Simulation summary

Crystal & System & Functional & Remark & Result \\
\hline
BN_ads → B_ads + N_ads on CoAl(110), Al/Co-terminated & - & r2SCAN+rVV10//rev-vdW-DF2 & the same calculation in rev-vdW-DF2 missed its lab check; the slab's lower magnetic state isn't used & activation barrier relative to the adsorbed reactant 1.44 eV \\
NH2* → NH* + H* on Rh(111) at a NH precoverage of 7.9 nm⁻² & 1.01 nm² of surface per periodic cell & RPBE//rev-vdW-DF2 & the layer rearranges into a higher form than its reference, and a lower one may exist; the barrier may be too high, as the path starts above the reactants' lowest state & activation barrier relative to the adsorbed reactant 1.58 eV \\
dissociation of adsorbed SiH2I into adsorbed SiH2 and I on Mo/Si-terminated tetragonal MoSi2(110) & - & r2SCAN+rVV10//rev-vdW-DF2 & the same calculation in rev-vdW-DF2 missed its lab check & activation barrier relative to the adsorbed reactant 0.33 eV \\
(CH3)3CN* → CH3C(CH2)(CH3)N* + H* on Mo(110) precovered with 7.1 Cl/nm² & 1.12 nm² of surface per periodic cell & r2SCAN+rVV10//rev-vdW-DF2 & the same calculation in rev-vdW-DF2 missed its lab check on clean surfaces' barriers; the layer rearranges into a higher form than its reference, and a lower one may exist & activation barrier relative to the adsorbed reactant 1.04 eV; ETS − E(separately adsorbed products) 0.51 eV; ETS(covered) − ETS(clean), both relative to the gas phase 1.34 eV \\
the reaction Ti(NH3)Cl* → Ti(NH3)* + Cl* on N/Ti-terminated TiN(100) & - & r2SCAN+rVV10//rev-vdW-DF2 & the same calculation in rev-vdW-DF2 missed its lab check; the top lies below the separated reactants or products & activation barrier relative to the adsorbed reactant 0.98 eV \\
surface decomposition of SiIN(CH3)2* to SiN(CH3)2* + I* on the Si termination of Mo3Si(110) & - & optB88-vdW//rev-vdW-DF2 & the same calculation in rev-vdW-DF2 missed its lab check & activation barrier relative to the adsorbed reactant 0.24 eV \\
decomposition SiH3F* → SiH2F* + H* over Ni-terminated δ-Ni2Si(100), indexed with b < a < c & - & rev-vdW-DF2 & this method missed its lab check; it probably has a faster way to split & activation barrier relative to the adsorbed reactant 0.20 eV; apparent activation energy relative to the gas-phase reactant -1.60 eV \\
reaction Mo(NH2)(Cp)* → Mo(NH2)* + (Cp)* on Mo/N-terminated β-Mo2N(001) & - & RPBE//rev-vdW-DF2 & DFT didn't follow the whole path & activation barrier relative to the adsorbed reactant 1.70 eV \\
CH3CHCH2* → CH3CHCH* + H* on Ru/Si-terminated RuSi(110) with the CsCl structure & - & RPBE//rev-vdW-DF2 & - & activation barrier relative to the adsorbed reactant 0.92 eV; apparent activation energy relative to the gas-phase reactant 0.87 eV \\
breakdown of COH already adsorbed on Co/Si-terminated CoSi2(110) into OH* and adsorbed C & - & optB88-vdW//rev-vdW-DF2 & the same calculation in rev-vdW-DF2 missed its lab check; the surface itself rearranges & activation barrier relative to the adsorbed reactant 1.00 eV \\
the reaction SiH2OCH3* → CH3O* + SiH2* on Si-terminated ZrSi2(021) (axes c < a < b) & - & r2SCAN+rVV10//rev-vdW-DF2 & the same calculation in rev-vdW-DF2 missed its lab check & activation barrier relative to the adsorbed reactant 0.86 eV \\
reaction Ru(cymene)(tmm)* → Ru(cyclo[C(C(CH3)2)CHCHC(CH3)CHCH])(tmm)* + H* on Ru(0001) precovered with 5.0 H per nm² & 1.59 nm² cell, cymene: p-cymene, tmm: trimethylenemethane & optB88-vdW//rev-vdW-DF2 & the same calculation in rev-vdW-DF2 missed its lab check on clean surfaces' barriers; the search may have missed a lower arrangement of the layer & activation barrier relative to the adsorbed reactant 0.28 eV; ETS(covered) − ETS(clean), both relative to the gas phase 0.13 eV \\
elementary step CH2C(CH)O* + * → CHCO* + CH2* on Cu(111) & - & rev-vdW-DF2 & this method missed its lab check & activation barrier relative to the adsorbed reactant 0.97 eV \\
Ta(NH2)I* → Ta(NH)I* + H* on the N-terminated ε-TaN(10-11) surface & - & rev-vdW-DF2 & this method missed its lab check & activation barrier relative to the adsorbed reactant 0.87 eV \\
surface decomposition of CNH2* to CNH* + H* on the Si termination of TaSi2(10-12) & - & rev-vdW-DF2 & this method missed its lab check; the surface itself rearranges & activation barrier relative to the adsorbed reactant 1.01 eV \\
Ru–ligand bond scission in Ru(CH3CH(CH2)CH3)Cl3* giving RuCl3* + CH3CH(CH2)CH3* over Al-terminated RuAl(100) & - & optB88-vdW//rev-vdW-DF2 & the same calculation in rev-vdW-DF2 missed its lab check & activation barrier relative to the adsorbed reactant 1.10 eV \\